1. AlV2 in Cmcm, under 3 GPa: r2SCAN+D3(BJ)-ATM volume 13.5 Å³/atom